Computed values

Formula; System; Functional; Remark; Result
amorphous In-Ga-Zn oxide (In:Ga:Zn = 2:1:2); "Zn atom (bonded to 4 O; 3.30 Å from the defect) at an O vacancy (charge 0; the missing O was bonded to 1 In and 2 Ga; nearest metals Ga at 1.6 Å, Ga at 1.6 Å, In at 2.7 Å, Ga at 3.2 Å and Zn at 3.3 Å)"; DFT (r2SCAN); "such values missed their lab check; a learned potential made the glass; the sign means little, as η is near 1"; "QCC C_Q for Zn-67 -18.1 MHz; asymmetry η_Q of the quadrupole coupling tensor 0.95"
a-In–Ga–Zn–O with cation ratio In:Ga:Zn = 1:3:6; Zn atom (bonded to 4 O at 1.90 to 1.99 Å), no defects, quench #4; r²SCAN with semicore states; "such values missed their lab check; a learned potential made the glass"; QCC C_Q for Zn-67 -13.3 MHz
amorphous In-Zn oxide (In:Zn = 1:2); "Zn atom (bonded to 4 O; 2.54 Å from the defect) at interstitial H (charge -1; as a hydroxyl; nearest metals Zn at 2.5 Å, Zn at 2.5 Å, Zn at 2.6 Å, Zn at 2.6 Å and In at 2.7 Å)"; HSE06 on r²SCAN geometries; "such values missed their lab check; a learned potential made the glass; it may ionize in a larger cell; metals trap two of the electrons, and in HSE06 such forms are almost never as stable as charge +1"; QCC C_Q for Zn-67 -18.2 MHz
a-In–Ga–Zn–O with cation ratio In:Ga:Zn = 2:1:1; Zn atom (bonded to 4 O at 1.90 to 2.16 Å), no defects, quench #5; DFT (r2SCAN); "such values missed their lab check; a learned potential made the glass"; "QCC C_Q for Zn-67 -26.2 MHz; asymmetry η_Q of the quadrupole coupling tensor 0.69"
underdense amorphous InGaZnO4 of density 4.75 g/cm³; "Zn atom (bonded to 4 O; 3.59 Å from the defect) at an O vacancy (charge +2; the missing O was bonded to 2 In, 1 Ga and 1 Zn; nearest metals Ga at 2.1 Å, In at 2.2 Å, In at 2.7 Å, Zn at 2.9 Å and Ga at 3.1 Å)"; LAK on r²SCAN geometries; "such values missed their lab check; a learned potential made the glass; includes a lasting rearrangement of the glass"; QCC C_Q for Zn-67 -17.8 MHz
amorphous In-Zn-O with In:Zn = 1:3; Zn atom (bonded to 4 O at 1.93 to 2.34 Å), no defects, quench #2; LAK on r²SCAN geometries; "such values missed their lab check; a learned potential made the glass"; QCC C_Q for Zn-67 45.8 MHz
a-In–Ga–Zn–O with cation ratio In:Ga:Zn = 1:3:2; "Zn atom (bonded to 4 O; 2.50 Å from the defect) at interstitial H (charge -1; as a hydroxyl; nearest metals Ga at 2.4 Å, Zn at 2.5 Å, Zn at 2.5 Å, Zn at 2.7 Å and Ga at 2.7 Å)"; DFT (r2SCAN); "such values missed their lab check; a learned potential made the glass; metals trap two of the electrons, and in HSE06 such forms are almost never as stable as charge +1; includes a lasting rearrangement of the glass"; "QCC C_Q for Zn-67 -18.2 MHz; asymmetry η_Q of the quadrupole coupling tensor 0.60"
amorphous In-Zn-O with In:Zn = 1:5; "Zn atom (bonded to 4 O; 3.63 Å from the defect) at interstitial H (charge -1; as a hydroxyl; nearest metals Zn at 2.4 Å, Zn at 2.5 Å, In at 2.6 Å, Zn at 2.7 Å and In at 2.9 Å)"; LAK on r²SCAN geometries; "such values missed their lab check; a learned potential made the glass; it may ionize in a larger cell; metals trap two of the electrons, and in HSE06 such forms are almost never as stable as charge +1"; QCC C_Q for Zn-67 -19.6 MHz